With HSEsol, we obtain for ordered AlSb0.25As0.75 [P-43m] (in the unit cell of Ga4SbAs3) a computed minimum direct energy gap of 1.320 eV.
With PBEsol, we obtain for Co2Cu3 [R-3m] (+1.5% biaxial strain parallel to (0001)) a magnetic moment per atom of 0.62 μB/atom.
With HSE06@PBE, we obtain for a free-standing 2D crystal of CaSn3O4 a computed minimum direct energy gap of 2.605 eV.
Calculations on zinc-blende aluminum arsenide (under 2 GPa pressure) with HSE06@PBE yield a computed band gap E_g of 2.11 eV. In experiments on AlAs (zinc blende, F-43m) at ambient pressure, the band gap is 2.2 eV (300 K).